First-principles data

DFT-PBE predicts that TiZrBa2O6 (space group P4/mmm) (-1.5% biaxial strain in the (001) plane) (remark: doubtful) has a directional harmonic mean hole mass ⟨1/mh*⟩⁻¹ of 1.244 m_e.